First-principles data

Q: What does r2SCAN+D3(BJ) give for C$_{14}$H$_4$Br$_{10}$ (space group P$\bar{1}$) (at 1 GPa)?
A: The mean electron mass is 0.65 m_e.

Task: estimate the r2SCAN+D3(BJ) result for LiYI4 (space group P-1).
Answer: mean electron mass 1.13 m_e

Task: estimate the HSE06+D3 result for AlAsSiS (space group P3m1).
Answer: mean electron mass 0.56 m_e

Task: estimate the r2SCAN+D3(BJ) result for C$_{14}$H$_{12}$F$_4$I$_2$N$_2$ (space group P2$_1$/c) (remark: doubtful).
Answer: mean electron mass 2.71 m_e

Task: estimate the LDA result for Li$_3$NbO$_8$ (space group I$\bar{4}$2m).
Answer: mean electron mass 0.87 m_e

Task: estimate the PBEsol+D3 result for CO$_2$ (space group P4$_2$/mnm) (at 2 GPa).
Answer: mean electron mass 1.08 m_e

Task: estimate the MGGAC result for K$_2$Cu$_2$STe (space group Amm2).
Answer: mean electron mass 0.40 m_e

Q: What does vdW-DF-cx give for RbLiTeBr$_4$Cl$_2$ (space group C2) (on the lattice of CsLiTeBr4Cl2)?
A: The mean electron mass is 1.72 m_e.

Q: What does r²SCAN give for RbAgHgTe$_2$ (space group I$\bar{4}$m2)?
A: The mean electron mass is 0.11 m_e.

Task: estimate the TASK result for NaGaSTe (space group Ima2) (at 4.5 GPa).
Answer: mean electron mass 0.32 m_e

Task: estimate the GGA-PBEsol result for LuHfNO$_2$ (space group Imma).
Answer: mean electron mass 0.35 m_e

Task: estimate the LAK result for HgAs2 (space group Pna21).
Answer: mean electron mass 0.12 m_e

Q: What does HSE06+D3 give for CGa$_4$Cl$_6$O (space group R3m) (at 1 GPa) (remark: doubtful)?
A: The mean electron mass is 0.99 m_e.

Q: What does GGA-PBEsol give for M-type LuTaO$_4$ (space group C2/c) (+1% biaxial strain in the (001) plane, other dimensions held)?
A: The mean electron mass is 1.49 m_e.

Task: estimate the optB88-vdW result for ScSiO (space group R$\bar{3}$m) (remark: doubtful: the gap is so narrow that the bands may be inverted).
Answer: mean electron mass 0.77 m_e

Task: estimate the LDA result for C6H6N2O2Te (space group P-1).
Answer: mean electron mass 2.01 m_e